formula	space group	case	theory	remark	result
Al2SeSCl2	Pm	-	rev-vdW-DF2	-	k at 193 nm 1.497
W2MoVTe8	P3m1	+1.5% biaxial strain in the (0001) plane, other dimensions held	r²SCAN+rVV10	-	magnetic moment per atom 0.08 μ_B/atom
RbKAgP	P2_1/m	-	HSE06 hybrid DFT	-	formation energy -0.35 eV per atom
CBr3F	Pnma	under an applied pressure of 3 GPa	GLLB-SC	doubtful	me* 3.08 m₀
CrB3	R-3m	-	PBEsol+DMFT	-	largest paramagnetic-state d-shell local moment at long times 0.092 μ_B; max. d-shell μ_inst 1.848 μ_B; quasi-particle mass in units of the bare band mass 1.164
NiMoF6	R-3	-	MACE-MPA-0 (machine-learned potential)	-	lowest optical-branch frequency at the BZ center (negative for an imaginary mode) 87.36 cm^-1
Hg2Cd2S3Te	P4mm	-	PET-OMat-S (machine-learned potential)	-	V/N 25.1 Å^3/atom
Au2Co2TeO6	C2/m	-	OFR2	-	max. atomic spin moment ms 2.589 μ_B
YRu2GeC	Cmcm	-	HSE06 hybrid DFT	-	DOS within ~0.2 eV of EF 0.379 states/eV per atom
C6H14As4O4Te2	P-1	-	SOGGA11	-	me* 1.21 m₀
HfMn2Hg3	P4/mmm	-	MACE-MPA-0 (machine-learned potential)	-	V/N 19.1 Å^3/atom
CdMg7S6Se2	P3m1	-	optB88-vdW	doubtful: it includes the strain energy of another functional's geometry	formation energy -1.54 eV per atom
Zr4Ni5Ag3Sn4	P-43m	-	vdW-DF2	-	DOS within ~0.4 eV of EF 0.450 states/eV per atom
SrMgPd4Sn2	R-3m	-	DFT (PBEsol)	-	V/N 19.6 Å^3/atom
MgZr6Al	Cmmm	P4/mmm-type ordering	r2SCAN meta-GGA	-	theoretical VBM–CBM gap 0.00 eV
MgHgPb2P4	I-4	with the lattice vectors of MgHgSn2P4	HSE06 hybrid DFT	-	theoretical VBM–CBM gap 0.58 eV